Computed values

Within rev-vdW-DF2, Rh(CH2CHCHCH2)Cp adsorbed on Rh(100) (remark: an adsorbate's ring lies on the surface, and has nearly left its metal) is found to have a d(Rh–H) in the adsorbate of 2.00 Å.